Computed values

crystal	space group	theory	remark	result
rhombohedral Mg2MnO4V	R-3m, rhombohedral	r2SCAN+U	-	density 4.57 g/cm³; energy above competing phases 44 meV/atom
trigonal NbTe3V	P3m1, trigonal	r2SCAN+rVV10	the magnetic order is undecided	magnetic moment 0.00 μB/atom
Sr2La4Al5OsO18	P-3	DFT-HSE06	-	magnetic moment 0.00 μB/atom
tetragonal Cr2O4Si	I-42m, tetragonal	r2SCAN+U	-	shear modulus 55 GPa; Young's modulus 142 GPa